| crystal | case | functional | remark | mean reaction energy per molecule [eV] | reaction energy of putting back the most weakly held molecule [eV] |
|---|---|---|---|---|---|
| amorphous SiO2 with 4.1 OH/nm² | full inhibitor layer of FC6H4NH2 (bound by FC6H4NH2 + OH* → C6H5NF* + H2O), supercell area 1.45 nm², surface density 3.4 molecules per nm² | HSE06-D3(BJ)//r²SCAN+rVV10 | r2SCAN+rVV10 missed its lab check on layers' densities and losses; one patch of a glass that a learned potential made; the full layer is unfavourable at 200 °C and 100 Pa; the slab has a lower form; this layer may not form | 0.06 | 0.19 |
| Mo(110) (clean surface) | full inhibitor layer of benzaldehyde (bound by benzaldehyde → C7H5O* + ½ H2), supercell area 1.54 nm², surface density 2.0 molecules per nm² | r²SCAN+rVV10 | this method missed its lab check on layers' densities and losses | -3.91 | -4.03 |
| amorphous Al2O3 with 7.2 OH per nm² | full inhibitor layer of hexamethyldisilazane (bound by SiMe3(NHSiMe3) + H* → SiC3H9* + SiC3H11N), 1.11 nm² cell, 2.7 molecules per nm² | rev-vdW-DF2//r²SCAN+rVV10 | r2SCAN+rVV10 missed its lab check on layers' densities and losses; one patch of a glass that a learned potential made; the slab has a lower form; this layer may not form | -0.79 | -0.69 |
| amorphous HfO2 with 6.7 OH/nm² | full inhibitor layer of 3-hexyne (bound by hexyne + H* → C6H11*), supercell area 1.19 nm², surface density 2.5 molecules per nm² | ωB97M-V//r²SCAN+rVV10 | r2SCAN+rVV10 missed its lab check on layers' densities and losses; one patch of a glass that a learned potential made; this layer may not form | -1.74 | -1.69 |
| Cu(110) (clean surface) | full inhibitor layer of (dimethylamino)trimethylsilane (bound by SiMe3(NMe2) → SiC5H14N* + ½ H2), supercell area 1.08 nm², surface density 1.9 molecules per nm² | rev-vdW-DF2//r²SCAN+rVV10 | r2SCAN+rVV10 missed its lab check on layers' densities and losses | -0.50 | -0.44 |
| W(110) (clean surface) | full inhibitor layer of butanoic acid (bound by nPrCOOH → C4H7O* + O* + ½ H2), supercell area 1.48 nm², surface density 4.0 molecules per nm² | optB88-vdW//r²SCAN+rVV10 | r2SCAN+rVV10 missed its lab check on layers' densities and losses; the first product reacted further | -3.49 | -2.65 |
| clean (100) surface of TiN | full inhibitor layer of butylamine (bound by BuNH2 → C4H10N* + ½ H2), supercell area 1.78 nm², surface density 5.6 molecules per nm² | optB88-vdW//r²SCAN+rVV10 | r2SCAN+rVV10 missed its lab check on layers' densities and losses | -1.07 | -1.30 |
| a-WO3 with 4.1 OH/nm² (W native oxide model) | full inhibitor layer of (dimethylamino)trimethylsilane (bound by SiMe3(NMe2) + H* → SiC3H9* + C2H7N), supercell area 1.46 nm², surface density 2.7 molecules per nm² | r²SCAN+rVV10 | this method missed its lab check on layers' densities and losses; one patch of a glass that a learned potential made; sensitive to the site | -0.96 | -0.50 |
| amorphous Si3N4, surface groups: 4.3 NH2/nm² + 4.3 NH/nm² | full inhibitor layer of hexafluoroacetylacetone (enol) (bound by Hhfac + NH2* → C5HO2F6* + NH3), supercell area 1.16 nm², surface density 1.7 molecules per nm² | HSE06-D3(BJ)//r²SCAN+rVV10 | r2SCAN+rVV10 missed its lab check on layers' densities and losses; one patch of a glass that a learned potential made; the slab has a lower form | -0.58 | -0.54 |
| bare TiSi2 (C54) (001) | full inhibitor layer of trimethoxy(propyl)silane (bound by Si(nPr)(OMe)3 → SiC5H13O2* + CH3O*), supercell area 1.57 nm², surface density 1.3 molecules per nm² | RPBE//r²SCAN+rVV10 | r2SCAN+rVV10 missed its lab check on layers' densities and losses; sensitive to the site; the slab has a lower form | -0.63 | -0.52 |
| Ru(0001) (clean surface) | full inhibitor layer of butylphosphonic acid (bound by BuPO3H2 → PC4H10O3* + ½ H2), supercell area 1.57 nm², surface density 5.7 molecules per nm² | r²SCAN+rVV10 | this method missed its lab check on layers' densities and losses | -2.33 | -2.85 |
| OH/H-terminated Si(100)-(2×1) (one of each per dimer, all OH on the same side of the dimer row) | full inhibitor layer of butanethiol (bound by BuSH + OH* → C4H9S* + H2O), supercell area 1.18 nm², surface density 3.4 molecules per nm² | optB88-vdW//r²SCAN+rVV10 | r2SCAN+rVV10 missed its lab check on layers' densities and losses; this layer may not form | -0.28 | -0.27 |